PFO* → PO* + F* on Co(0001) by r²SCAN+rVV10//rev-vdW-DF2 (remark: the same calculation in rev-vdW-DF2 missed its lab check) → reaction barrier measured from the adsorbed reactant 0.84 eV
polar orthorhombic (Pca21) HfO2 with In on 6.25% of the cation sites and compensating vacancies on 1.56% of the O sites, (111) film at 0% biaxial strain, one quasi-random Hf30In2O63 cell, uniform polarization reversal through the tetragonal structure by PBEsol (remark: not checked against measurements) → barrier height for polarization switching 61.7 meV per formula unit, E_reversed − E_initial (dopants fixed in place) -0.9 meV per formula unit, half of the polarisation reversal 2P_s along the c-axis 50.5 μC/cm2